Calculated properties

- B1 W2 in I4/mcm, +5.4% shear strain between [001] and [100]: SG4 density of states within about 0.2 eV of the Fermi level 0.545 states/eV per atom